First-principles data

Compound, Symmetry, Theory, Remark, E_form [eV/atom]
ordered Sn0.2Ge0.8, "R-3m, rhombohedral", r²SCAN+rVV10, doubtful: it includes the strain energy of another functional's geometry, 0.08
W5Mo, P4/mmm, RPA@r²SCAN, -, 0.01
Cu2Y2Te, "P-6m2, hexagonal", LDA, doubtful: it includes the strain energy of another functional's geometry, -0.70
Ni6HfGe6, "P6/mmm, hexagonal", optB88-vdW, -, -0.30
MgCo2Si, "Fm-3m, cubic", RPA@PBEsol, doubtful: it includes the strain energy of another functional's geometry, -0.19
Lu2BiO2, I4/mmm, PBEsol, -, -2.68
Ti2La2SiO9, "C2/m, monoclinic", r²SCAN, -, -3.58
CaH4O2Br2, C2/m, MACE-MPA-0 (machine-learned potential), -, -1.58
Ni9Y2Mg, "R3m, rhombohedral", PBEsol, -, -0.35
FeMn, "P-3m1, trigonal", r²SCAN, -, 0.62
Al3In4P2As5, "R3m, rhombohedral", MS1, doubtful: it includes the strain energy of another functional's geometry, -0.39
Al5CoMn4, "P4/mmm, tetragonal", r²SCAN, doubtful: it includes the strain energy of another functional's geometry, -0.35